Calculated properties

At the r²SCAN level, BaSi6 (Cmcm) shows a magnetic moment of 0.0 μB per atom.
According to GGA-PBE, monoclinic BiSbO4 (C2/c) has a magnetic moment of 0.0 μB per atom.
At the GGA-PBEsol level, RbNaPb2Se3 (P-1) shows a magnetic moment of 0.0 μB per atom.
At the r2SCAN+rVV10 level, Ta8W3Re5S2 (P4mm) shows a magnetic moment of 0.0 μB per atom.
According to r²SCAN, Lu3InO6 (Cmc21) has a magnetic moment of 0.0 μB per atom.
At the r²SCAN level, SrMo2O4 (P21/m) shows a magnetic moment of 0.0 μB per atom.
According to r²SCAN, LuSc2Hf6 (P63/mmc) (remark: the magnetic order is undecided) has a magnetic moment of 0.0 μB per atom.
According to r2SCAN+U, Na3CoO4 (Pmn21) has a magnetic moment of 0.5 μB per atom.
According to HSE, AgBeAlTe3 (Cc) has a magnetic moment of 0.0 μB per atom.
According to r2SCAN+rVV10, TlGeBr3 (Pnma) has a magnetic moment of 0.0 μB per atom.
At the r2SCAN+U level, Li2FeInO4 (I-4m2) shows a magnetic moment of 0.0 μB per atom.
At the GGA-PBE level, Zr3PdPt2Sn3 (P3m1) shows a magnetic moment of 0.0 μB per atom.
According to r²SCAN, K3O(OH) (R3c) has a magnetic moment of 0.0 μB per atom.
At the r²SCAN level, LuRhIn (Pnma) shows a magnetic moment of 0.0 μB per atom.
At the GGA-PBEsol level, TlBiO2 (P21/m) shows a magnetic moment of 0.0 μB per atom.
At the HSEsol level, ZnP2 (zinc diphosphide) (Pna21) shows a magnetic moment of 0.0 μB per atom.
At the r2SCAN+U level, Cs2MnF6 (caesium hexafluoromanganate(IV)) (Fm-3m) (remark: the magnetic order is undecided) shows a magnetic moment of 0.3 μB per atom.
According to GGA-PBE, PbTeO3 (lead(II) tellurite) (P41) has a magnetic moment of 0.0 μB per atom.
At the HSE level, Cs2CuAlP2 (P42/m) shows a magnetic moment of 0.0 μB per atom.
At the r2SCAN+rVV10 level, PbMgP2Se6 (R3) shows a magnetic moment of 0.0 μB per atom.
At the r2SCAN+rVV10 level, TlLuMg3S5 (R3m) shows a magnetic moment of 0.0 μB per atom.
According to r²SCAN, YbYAs (I4/mmm) has a magnetic moment of 0.2 μB per atom.
At the r²SCAN level, BaPb (Cmcm) shows a magnetic moment of 0.0 μB per atom.
According to r2SCAN+rVV10, MnNiRuGa (F-43m) has a magnetic moment of 1.0 μB per atom.
According to r2SCAN+rVV10, Tl2SeBr4 (I4/mmm) has a magnetic moment of 0.0 μB per atom.
According to r²SCAN, U3Hf9Re2 (P63/mmc) (remark: the magnetic order is undecided) has a magnetic moment of 0.4 μB per atom.
At the r2SCAN+rVV10 level, CsCd2Te3 (P42/mmc) shows a magnetic moment of 0.0 μB per atom.
According to GGA-PBE, TlAgI2 (I4/mcm) has a magnetic moment of 0.0 μB per atom.
According to r2SCAN+rVV10, CaAlGeH (P4/nmm) has a magnetic moment of 0.0 μB per atom.
According to HSE, MgBe4CdAs4 (P-3m1) has a magnetic moment of 0.0 μB per atom.
According to GGA-PBE, ZrNBr (R-3m) has a magnetic moment of 0.0 μB per atom.
At the r2SCAN+rVV10 level, CsNbCl3 (Fd-3m) (remark: the magnetic order is undecided) shows a magnetic moment of 0.0 μB per atom.